WC predicts that Ru₆AlNb₂Ti₃ in C2/m (remark: doubtful: it includes the strain energy of another functional's geometry) has a formation energy referenced to the P4/mmm phases of TiNbRu₂ and TiAlRu₂ of -61.10 meV per atom.